Calculated properties

According to DD-PBE0 on HSE06 geometries, the Zn_In–N_O pair in bixbyite In2O3 (charge +2, spin 1, on the In site with 6 O at a mean 2.19 Å, about C1 symmetry, nucleus: In with 5 O at 2.10 to 2.17 Å, 3.35 Å from the atom with the most spin) (remark: the isotropic part lacks core polarization) has an isotropic part of the ¹¹⁵In hyperfine interaction of 13.7 MHz and a ¹¹⁵In anisotropic HF coupling A_aniso (A∥ = A_iso + 2A_aniso) of 2.99 MHz.